{"formula": "In₅Se", "sg": "#123", "xc": "r2SCAN", "CIE 1976 lightness": 91, "a* coordinate in CIELAB color space": 1, "CIE b*": 1, "C*": 1}
{"formula": "HfRuGa₅", "sg": "#123", "xc": "r2SCAN", "CIE 1976 lightness": 75, "a* coordinate in CIELAB color space": 3, "CIE b*": 4, "C*": 5}
{"formula": "Ti₄RhCu", "sg": "#65", "xc": "r2SCAN", "CIE 1976 lightness": 83, "a* coordinate in CIELAB color space": -4, "CIE b*": 5, "C*": 7}
{"formula": "Nb₃Se₃S", "sg": "#176", "xc": "r2SCAN", "CIE 1976 lightness": 72, "a* coordinate in CIELAB color space": -3, "CIE b*": 7, "C*": 8}
{"formula": "Ba₂SrCaAg", "sg": "#123", "xc": "r2SCAN", "CIE 1976 lightness": 81, "a* coordinate in CIELAB color space": 3, "CIE b*": 10, "C*": 11}
{"formula": "Sc3Sn5", "sg": "Fddd", "xc": "r2SCAN", "CIE 1976 lightness": 79, "a* coordinate in CIELAB color space": 0.00, "CIE b*": 2, "C*": 2}
{"formula": "TaCoZn₂", "sg": "#99", "xc": "r2SCAN", "CIE 1976 lightness": 76, "a* coordinate in CIELAB color space": 4, "CIE b*": 7, "C*": 8}
{"formula": "HfAu₈", "sg": "#139", "xc": "r2SCAN", "CIE 1976 lightness": 76, "a* coordinate in CIELAB color space": 12, "CIE b*": 8, "C*": 15}
{"formula": "BaCa2Au4", "sg": "Immm", "xc": "r2SCAN", "CIE 1976 lightness": 77, "a* coordinate in CIELAB color space": -5, "CIE b*": 7, "C*": 9}
{"formula": "NiZn₂Al", "sg": "#194", "xc": "r2SCAN", "CIE 1976 lightness": 74, "a* coordinate in CIELAB color space": 3, "CIE b*": -9, "C*": 10}
{"formula": "Li3TbBi2", "sg": "P-3m1", "xc": "r2SCAN", "CIE 1976 lightness": 71, "a* coordinate in CIELAB color space": 5, "CIE b*": -1, "C*": 5}
{"formula": "Pd₃Pt₄Zn₂", "sg": "#12", "xc": "r2SCAN", "CIE 1976 lightness": 85, "a* coordinate in CIELAB color space": 1, "CIE b*": 6, "C*": 6}
{"formula": "Lu₃NiRh₂", "sg": "#123", "xc": "r2SCAN", "CIE 1976 lightness": 74, "a* coordinate in CIELAB color space": 5, "CIE b*": 21, "C*": 21}
{"formula": "Ti₄CrMn₅", "sg": "#123", "xc": "r2SCAN", "CIE 1976 lightness": 73, "a* coordinate in CIELAB color space": 2, "CIE b*": -1, "C*": 2}
{"formula": "Ti6C5F", "sg": "C2/m", "xc": "r2SCAN", "CIE 1976 lightness": 67, "a* coordinate in CIELAB color space": 3, "CIE b*": -5, "C*": 6}
{"formula": "Ta3PdAg", "sg": "I4mm", "xc": "r2SCAN", "CIE 1976 lightness": 79, "a* coordinate in CIELAB color space": 0.00, "CIE b*": 3, "C*": 3}
{"formula": "EuZn₅", "sg": "#191", "xc": "r2SCAN", "CIE 1976 lightness": 80, "a* coordinate in CIELAB color space": 3, "CIE b*": -4, "C*": 5}
{"formula": "Y₂ZnGa₃", "sg": "#69", "xc": "r2SCAN", "CIE 1976 lightness": 72, "a* coordinate in CIELAB color space": 1, "CIE b*": -5, "C*": 5}
{"formula": "Ag₅Se", "sg": "#65", "xc": "r2SCAN", "CIE 1976 lightness": 78, "a* coordinate in CIELAB color space": 1, "CIE b*": 5, "C*": 5}
{"formula": "Mn₂Ni₉Ga", "sg": "#123", "xc": "r2SCAN", "CIE 1976 lightness": 83, "a* coordinate in CIELAB color space": -1, "CIE b*": 2, "C*": 3}
{"formula": "Ca₅Ag₂In", "sg": "#140", "xc": "r2SCAN", "CIE 1976 lightness": 86, "a* coordinate in CIELAB color space": 0.00, "CIE b*": 1, "C*": 1}
{"formula": "ordered Ta₀.₅Nb₀.₅Fe₂", "sg": "#216", "xc": "r2SCAN", "CIE 1976 lightness": 82, "a* coordinate in CIELAB color space": 0.00, "CIE b*": 2, "C*": 2}
{"formula": "ScRu₂Ge₂", "sg": "#139", "xc": "r2SCAN", "CIE 1976 lightness": 72, "a* coordinate in CIELAB color space": 2, "CIE b*": 1, "C*": 2}
{"formula": "LaYMg14", "sg": "P-6m2", "xc": "r2SCAN", "CIE 1976 lightness": 90, "a* coordinate in CIELAB color space": 0.00, "CIE b*": 3, "C*": 3}